[r2SCAN+rVV10] bare Cu(111) slab, surface Cu atom (bonded to 9 Cu, and to S of the adsorbate; 0.1 Å above the adsorbate-free surface's top heavy atom) beside intact adsorbed HexSH, surface coverage 0.67 nm⁻²: Cu-Cu bond length (min) = 2.54 angstrom, longest Cu-Cu bond distance = 2.59 angstrom, Cu–S bond length to the adsorbate = 2.31 angstrom